Crystal & Space group & Method & Result \\
\hline
orthorhombic Sc₂S₂Te & Immm & DD-RSH-CAM & theoretical E_gap 1.8 eV \\
cubic YbPd₂ & Fd3̄m & r²SCAN & density 11.82 g/cm3; nearest-neighbor distance averaged over all atoms 2.830 Å; cell parameter a 7.569 Å; mean distance between the palladium site and the 6 closest atoms 2.676 Å \\